1. CdZrN2 [I4_1/amd, #141]: r2SCAN bulk modulus 182 GPa
2. TaW7 [Cmmm]: EAM (force field) bulk modulus 293 GPa
3. Pb3Cd2S2Te3 [Cm, #8]: PET-OMAD-S (machine-learned potential) bulk modulus 47 GPa
4. In4AlP3Sb2 [Imm2, #44], on the lattice of In4AlAs3Sb2: r2SCAN bulk modulus 44 GPa
5. Zr4C [Pm-3m]: PET-OMat-S (machine-learned potential) bulk modulus 118 GPa
6. Au3AsSe4 [P-43m]: MACE-MPA-0 (machine-learned potential) bulk modulus 53 GPa
7. TiWMoCo [Imm2], on the lattice of TiNbMoCo: PET-OMat-S (machine-learned potential) bulk modulus 169 GPa
8. Zr2V3Mo2 [R-3m, #166]: MACE-MPA-0 (machine-learned potential) (remark: doubtful: it relaxed to a cell whose proportions differ from the given one's by over 8%) bulk modulus 158 GPa
9. RuAuCu4 [Pmmm, #47]: PET-OMat-S (machine-learned potential) bulk modulus 154 GPa
10. LiTcO4 [Cmcm, #63]: PET-OMat-S (machine-learned potential) bulk modulus 20 GPa
11. TiCrSb [Pnma, #62]: r2SCAN (remark: doubtful) bulk modulus 93 GPa
12. Zr2TaCu3 [P4/mmm, #123]: EAM (force field) bulk modulus 123 GPa
13. VRe [Imma, #74]: PET-OMat-S (machine-learned potential) bulk modulus 268 GPa
14. MnWB [P4/mbm]: MACE-MPA-0 (machine-learned potential) bulk modulus 224 GPa
15. B2 ScCu [Pm-3m]: PBEsol bulk modulus 98 GPa
16. Ag4Hg2Si2SeSTe6 [P1, #1]: MACE-MPA-0 (machine-learned potential) bulk modulus 34 GPa